Task: estimate the r2SCAN+rVV10 result for Au₃Bi₂Sb in No. 63.
Answer: unscreened Drude plasma energy 6.80 eV, lowest principal unscreened plasma frequency 6.48 eV, lowest volume plasmon energy Ep 11.24 eV, −Re(ε)/Im(ε) at a wavelength of 633 nm 0.68, αs (opaque sample) 26 % and VLT (10 nm film) 28 %

Q: What does DFT-r2SCAN give for SeTi₃ in No. 82?
A: The plasma frequency is 1.48 eV, the r.m.s. Fermi speed is 1.36 ×10⁵ m/s, the interconnect figure of merit ρλ is 32.8 ×10⁻¹⁶ Ω m², the plasma frequency along the direction where it is lowest is 1.22 eV, the Drude plasma energy (maximum over directions) is 1.59 eV and the resistivity–mean free path product along the best axis is 29.0 ×10⁻¹⁶ Ω m².

Task: estimate the DFT-r2SCAN result for MgO₄PdZn in No. 74.
Answer: me* 0.75 m_0

Q: What does r2SCAN+rVV10 give for S₄SrY₂ in No. 63?
A: The 4d orbital population per Y atom (occupied states) is 1.8, the 3p orbital population per S atom (occupied states) is 5.0 and the barycentre of the filled part of the S 3p band referenced to the valence band edge Ev is -1.78 eV.

Q: What does DFT-r2SCAN give for In₃Pt₁₂Zr in No. 123?
A: The absorptive part ε2 of the interband dielectric function averaged from 800 to 2500 nm is 34.

Task: estimate the DFT-r2SCAN result for TiMoB2 in Amm2.
Answer: absorption cross section per unit volume of a small sphere in water from 400 to 700 nm 14 μm²/μm³ and absorption cross section per unit volume of a small sphere in water from 700 to 1350 nm 3.7 μm²/μm³

Q: What does DFT-r2SCAN give for AsLa₅Sn₃ in No. 193?
A: The interband part of Im ε(ω) at a photon energy of 0.5 eV is 25, the interband part of Im ε(ω) at a photon energy of 0.75 eV is 28, the interband part of Im ε(ω) at a photon energy of 1 eV is 27, the interband part of Im ε(ω) at a photon energy of 1.25 eV is 16, the interband part of Im ε(ω) at a photon energy of 1.5 eV is 14 and the interband part of Im ε(ω) at a photon energy of 2 eV is 16.

Q: What does DFT-r2SCAN give for ScZr3N in P21/c?
A: The cell volume per atom is 19.5 Å³/atom.